tungsten aluminum nitride (WAlN2) (P3m1, trigonal), biaxial ε∥ = +3%, (0001) plane; PW91; density of states within about 0.2 eV of the Fermi level 0.737 states/eV per atom; mean Fermi velocity 2.243 10⁵ m/s
Au-Ag-Pd-Sn compound AuAgPdSn (P3m1, trigonal); DFT-PBE; volume 21.8 Å³ per atom
ordered Hf0.5Ti0.5O2 (Pmmm, orthorhombic), under uniaxial strain of -0.75% in the [010] direction; DFT (r2SCAN); lattice constant a 3.106 Å; lattice constant b 6.600 Å; lattice constant c 6.681 Å; density 7.040 g/cm³; mean distance to the nearest neighbour 1.997 Å; shortest distance from O to its first shell of neighbours 1.950 Å; vs observed: unstrained Hf0.5Ti0.5O2 (Pbcn): density 7.21 g/cm³
vanadium tungsten molybdenum silicide (VWMo2Si8) (I-4m2, tetragonal); SCAN (remark: doubtful: the average over energy may be far from the value at the Fermi level itself, and can even change the other way); density of states within about 0.4 eV of the Fermi level 0.248 states/eV per atom
potassium sodium zinc fluoride (KNaZn2F6) (Fm-3m, cubic), under uniaxial strain of +3% in the [001] direction; DFT (LDA) (remark: doubtful); hole mass (harmonic mean over directions) 1.127 m_e
WTeMoO9 (P3m1, trigonal), under +4.5% shear between [0001] and [1-100]; DFT-PBE (remark: doubtful); electron effective mass 0.83 electron masses
hafnium tin oxide (Hf3SnO8) (Amm2, orthorhombic); SevenNet-0 (machine-learned potential); volume 11.5 Å³ per atom
gallium aluminum nitride (GaAl2N3) (Cm, monoclinic); DFT-PBE; lattice constant a 11.58 Å; lattice constant b 3.159 Å; lattice constant c 7.477 Å; density 4.165 g/cm³; mean distance to the nearest neighbour 1.912 Å; β of the conventional cell 104.9 °
Ge2BiSbTe5 (P1), P1 order with 33% unlike pairs; DFT-PBEsol; calculated band gap 0.00 eV
Hf2SSe2Te (Cm, monoclinic), under uniaxial strain of +1.2% in the [001] direction; PBE+D3(BJ); calculated band gap 0.00 eV
lithium gallium fluoride (LiGaF4) (R-3m, rhombohedral); DFT-PBE; volume 10.5 Å³ per atom
simple cubic bismuth; rSCAN; density of states at the Fermi level 0.539 states/eV per atom; shear modulus (Hill average) 20.84 GPa; Young's modulus (Hill average) 54.79 GPa; elastic constant C11 127.8 GPa; elastic constant C12 9.98 GPa; elastic constant C44 8.55 GPa; vs observed: Bi (R-3m): shear modulus 12 GPa (static), Young's modulus 31.9 GPa (isotropic)
HfVMo2N4 (Pmm2), on the lattice of HfZrMo2N4; DFT-PBEsol; density of states within about 0.2 eV of the Fermi level 0.386 states/eV per atom
B2NP (R3m, rhombohedral); DFT-PBEsol (remark: without LO-TO splitting); highest zone-center phonon 985 cm⁻¹
scandium aluminum gallium nitride (Sc4AlGaN6) (P4/nmm, tetragonal); PET-OMAD-S (machine-learned potential); volume 10.5 Å³ per atom
Y2GeSiO7 (Pm, monoclinic), +2% biaxial strain parallel to (001), zero out-of-plane strain; DFT-PBE; mean distance to the nearest neighbour 1.792 Å; shortest distance from Y to its first shell of neighbours 2.212 Å; longest distance from Y to its first shell of neighbours 2.559 Å
BaCuMnF6 (P-31c); PBE+U; magnetic moment 0.44 μB per atom
niobium molybdenum nitride (NbMoN2) (P-6, hexagonal); SevenNet-l3i5 (machine-learned potential) (remark: without LO-TO splitting); highest zone-center phonon 657 cm⁻¹
Sc2Ge2Se5 (P-3m1, trigonal); hybrid DFT (HSE06); calculated band gap 1.20 eV
Zn3Rb2GeAs4 (C222, orthorhombic); MS2 (remark: doubtful); density of states within about 0.2 eV of the Fermi level 0.096 states/eV per atom
marcasite-type FeSe2 (Pnnm), +2% biaxial strain in the (010) plane; LDA+U; calculated band gap 0.92 eV; vs observed: unstrained FeSe2 (orthorhombic, Pnnm): band gap 1.0 eV
cadmium selenide, ultrathin sheet; PET-OMat-S (machine-learned potential); lowest optical phonon at the zone centre (negative if imaginary) 49.51 cm⁻¹
Mg2AuAg (Fm-3m), +3% biaxial strain in the (111) plane, other dimensions held; DFT (LDA); mean distance to the nearest neighbour 2.787 Å; shortest distance from Mg to its first shell of neighbours 2.787 Å; longest distance from Mg to its first shell of neighbours 2.863 Å
tin strontium tantalum oxide (SnSrTa2O6) (P4/mmm, tetragonal); DFT-PBEsol; density of states within about 0.2 eV of the Fermi level 0.387 states/eV per atom